{"formula": "Mg2 Pd3 Zr3", "sg": "P63/mcm", "xc": "DFT-r2SCAN", "interband contribution to ε2 at 0.5 eV": 71, "interband contribution to ε2 at 0.75 eV": 59, "interband contribution to ε2 at 1 eV": 43, "interband contribution to ε2 at 1.25 eV": 32, "interband contribution to ε2 at 1.5 eV": 27, "interband contribution to ε2 at 2 eV": 21}
{"formula": "Mo2 Pt6 Rh1", "sg": "C2/m", "xc": "DFT-r2SCAN", "DOS(EF) (with SOC) [per eV per atom]": 0.73}
{"formula": "Bi1 Br6 Cs1 In2", "sg": "R3", "xc": "r2SCAN+rVV10 shifted to the HSE06 gap", "long-wavelength limit of the optical refractive index n∞": 2.19, "high-frequency dielectric constant ε∞": 4.82, "n at 589 nm": 2.46, "double refraction at long wavelengths": 0.041, "birefringence at a wavelength of 589 nm": 0.049, "absorption threshold for vertical transitions at α = 1 μm⁻¹ [eV]": 2.33}
{"formula": "Eu1 Ge1 Pd2", "sg": "Pnma", "xc": "DFT-r2SCAN", "Eu 5d orbital occupancy per atom": 1.6, "band center ε_5d − EF of occupied Eu states [eV]": -2.97, "Eu 4f orbital occupancy per atom": 6.8, "band center ε_4f − EF of occupied Eu states [eV]": -0.26, "Pd 4d orbital occupancy per atom": 9.3, "band center ε_4d − EF of occupied Pd states [eV]": -3.12}